Simulation summary

Formula & Space group & Case & Theory & Frequency of the lowest Γ-point optical mode (negative values denote imaginary frequencies) [1/cm] \\
\hline
GeSb2Se4 & - & free-standing 2D crystal & LDA & 40.30 \\
Ag2HgSi & F-43m, no. 216 & - & PET-MAD-S 1.6 (machine-learned potential) & -95.09 \\